Calculated properties

6H-zinc sulfide, initialized in the P63mc phase
functional: PET-MAD-S 1.6 (machine-learned potential)
energy relative to the R3m structure: 0.43 meV/atom

2H-SiC (P63mc), started as wurtzite
functional: revPBE+D3(BJ)
remark: doubtful: it includes the strain energy of another functional's geometry
energy relative to the R3m structure: 4.24 meV/atom

tetragonal MgCdTe2 (I-42d)
functional: DFT-PBEsol
energy relative to the R3m structure: 0.55 meV/atom

orthorhombic magnesium aluminate (Imma)
functional: MACE-MPA-0 (machine-learned potential)
energy relative to the R3m structure: -2.37 meV/atom

hexagonal gallium selenide (P6_3/mmc)
functional: MACE-MPA-0 (machine-learned potential)
remark: doubtful: it includes the strain energy of another functional's geometry
energy relative to the R3m structure: 260.9 meV/atom

rhombohedral KNbO3 (R3m), started as R3c
functional: r2SCAN+D3(BJ)-ATM
energy relative to the R3m structure: 0.00 meV/atom

cubic rhenium ditelluride (Pa-3)
functional: SevenNet-0 (machine-learned potential)
remark: doubtful: it includes the strain energy of another functional's geometry
energy relative to the R3m structure: 88.45 meV/atom

tetragonal lead titanate (P4mm)
functional: WC
remark: doubtful: it includes the strain energy of another functional's geometry
energy relative to the R3m structure: -4.86 meV/atom

LiNbO3 (Pm-3m)
functional: TPSS
remark: doubtful: it includes the strain energy of another functional's geometry
energy relative to the R3m structure: 76.09 meV/atom

cubic germanium selenide (F-43m)
functional: DFT-PBE
energy relative to the R3m structure: 246.0 meV/atom

CdZnSe2 (P3m1)
functional: optB88-vdW
energy relative to the R3m structure: 4.81 meV/atom

tetragonal perovskite barium titanate
functional: PET-OMat-S (machine-learned potential)
energy relative to the R3m structure: 3.64 meV/atom

CuAu-ordered GaAlN2 (P-4m2)
functional: DFT (LDA)
energy relative to the R3m structure: -5.90 meV/atom

trigonal CdZnS2 (P3m1)
functional: DFT-PBEsol
energy relative to the R3m structure: 0.95 meV/atom

rhombohedral Pb2SSe (R-3m)
functional: DFT-r2SCAN
remark: doubtful: it includes the strain energy of another functional's geometry
energy relative to the R3m structure: -258.7 meV/atom

MgZnO2 (R-3m)
functional: DFT (LDA)
energy relative to the R3m structure: -38.63 meV/atom